Calculated properties

DFT-PBE run on Ni5S8 in C2/m, No. 12, +2% biaxial strain in the (001) plane, other dimensions held finished: density of states within about 0.4 eV of the Fermi energy = 0.590 states/eV per atom, energy relative to the unstrained structure = 5.312 meV per atom, mean in-plane stress (negative in compression) = 2.817 GPa
DFT-PBEsol run on Zr3CN2 in C2/m, No. 12, on the lattice of Ti3CN2 finished: density of states within about 0.4 eV of the Fermi energy = 0.226 states/eV per atom
DFT-PBEsol run on WTi3O8 in C2/m, No. 12 finished: density of states within about 0.4 eV of the Fermi energy = 0.516 states/eV per atom
SCAN run on Fe in I4/mmm, No. 139, +1% biaxial strain in the (001) plane finished: density of states within about 0.4 eV of the Fermi energy = 1.153 states/eV per atom, maximum site-projected spin moment = 2.299 μ_B [experiment: unstrained Fe (γ (fcc)): ordered moment 0.7 μB (for Fe, precipitates in fcc copper, 1.5-4.6 K, neutron diffraction)]